{"compound": "cubic Co4HfGa3", "space_group": "Im-3m", "method": "hybrid DFT (HSE06)", "remark": "doubtful", "mixing enthalpy with respect to Pm-3m CoGa and Pm-3m CoHf [meV per atom]": -32.38}
{"compound": "Co2HfGa", "space_group": "P4/mmm", "method": "DFT (r2SCAN)", "remark": "doubtful: the cell and its end members may not have kept one structure", "mixing enthalpy with respect to Pm-3m CoGa and Pm-3m CoHf [meV per atom]": 21.41}